amorphous SiO2 with a surface OH density of 4.1 nm⁻², V atom (in ClOV; bonded to O and Cl, and to 2 O of the surface) of the adsorbed product of the step O-H* + O-VOCl2* → (O)2VOCl* + HCl (earlier: VOCl3 binds at O-H and loses Cl as HCl), θ = 0.69 nm⁻²
functional: HSE06 ΔSCF on r2SCAN+rVV10 geometries
remark: its lab check passed, but had no case like this; one small patch, and a learned potential made the glass; the surface is metastable, as it has a lower form; its calibration, in a metal, may not carry over; the product may have lower forms; less sure, as electrons probably drifted into a level that the hole pulls down; less sure for a transition metal in a compound
binding energy Eb of the vanadium 2p3/2 level with respect to the vacuum level of the surface without adsorbates (calibrated to one measured line): 524.15 eV